Calculated properties

Formula & Symmetry & System & Method & Result & lab value \\
\hline
tetragonal Mg₂Zr₇Pt & P4mm, No. 99 & - & r²SCAN & volume per atom 22.1 Å³/atom & - \\
rhombohedral Y₂ZnPbBi & R3m, No. 160 & - & r²SCAN & crystallographic density D_x 8.01 g cm⁻³; energy relative to competing phases 80 meV per atom; cohesive energy 3.66 eV atom⁻¹; density of states at the Fermi level 0.40 per eV per atom & - \\
CaTiFe4P4 & P4/mmm & - & r²SCAN+rVV10 & largest atom-resolved magnetic moment 0.34 Bohr magnetons; magnetisation μ_0M 0.00 T; absolute value of the spin polarization at E_F 0.0 %; lowest energy among non-FM spin configurations, referenced to FM 0.0 meV per magnetic atom & - \\
trigonal NaAgTiF₆ & P3̄1c, No. 163 & compare: mixture & PBEsol & V_0 (PBEsol) 14.43 Å³/atom; energy of formation ΔE_f (GGA-PBEsol) -2.732 eV atom⁻¹ & - \\
monoclinic CoVO₄ & P2/c, No. 13 & - & r²SCAN+U+rVV10 & ΔE_f -1.78 eV atom⁻¹ & - \\
orthorhombic Ta₂ReB₃ & Cmcm, No. 63 & - & PBE & volume per atom 10.9 Å³/atom & - \\
tetragonal Ni₃Ga₄ & P4/mmm, No. 123 & - & r²SCAN & shear modulus 53.9 GPa; Young's modulus E 145 GPa & - \\
spinel CdCr2O4 & Fd-3m & - & r²SCAN+U & magnetic moment per atom 0.86 μ_B/atom & - \\
monoclinic CaMgRh₂In₂ & P2₁/m, No. 11 & spin-unpolarized & r²SCAN & volume per atom 20.1 Å³/atom & - \\
SiO2 & F-43m & - & r²SCAN & ΔE_f -2.89 eV atom⁻¹ & SiO2 (alpha, P3121): formation enthalpy -3.1471 eV/atom (298 K) \\
orthorhombic Nb₉B₂C₇ & Cmmm, No. 65 & - & r²SCAN & magnetic moment per atom 0.00 μ_B/atom & - \\
RbBiCo2O6 & C2/m & - & r²SCAN+rVV10 & crystallographic density D_x 5.48 g cm⁻³; energy relative to competing phases 58 meV per atom; cohesive energy 4.39 eV atom⁻¹ & - \\
tetragonal CsGdSiO₄ & I4̄, No. 82 & - & r²SCAN & crystallographic density D_x 4.03 g cm⁻³; cohesive energy 5.99 eV atom⁻¹ & - \\
tetragonal La₃B₁₂O₂ & I4/mmm, No. 139 & - & PBE & volume per atom 11.7 Å³/atom & - \\
B-type yttria & - & - & diffusion Monte Carlo on cohesion (with LDA's fixed nodes) & DMC atomization energy per atom 7.19 eV atom⁻¹ & Y2O3 (Ia-3): cohesive energy 7.257 eV per atom (heats of formation) \\
monoclinic BaCrF₄ & C2/m, No. 12 & - & r²SCAN+U & calculated smallest direct band-gap energy E_g,dir 3.25 eV & - \\